With DFT (r2SCAN), we obtain for hexagonal titanium aluminum nitride (Ti$_{2}$AlN) [P6$_{3}$/mmc] a D$_{calc}$ of 4.34 g/cm3, an E$_{compound}$ − E$_{competing}$ phases of -41 meV atom⁻¹, a cohesive energy per atom of 5.73 eV/atom and a DOS at E$_{F}$ of 0.46 per eV per atom. As measured, it has a density of 4.31 g/cm³ (hexagonal H phase, 298 K, calculated from lattice parameters).

Calculations on rhombohedral chromium iridium carbide (Cr$_{2}$Ir$_{2}$C) [R$\bar{3}$m] with DFT (PBEsol) yield a D$_{calc}$ of 14.92 g/cm3, an E$_{compound}$ − E$_{competing}$ phases of 9 meV atom⁻¹ and a DOS at E$_{F}$ of 0.75 per eV per atom.